r2SCAN+SOC run on La2SiO5 [C2/c], electrons finished: thermopower at 300 K for a doping level of 1e+21 cm⁻³ = -1 μV K⁻¹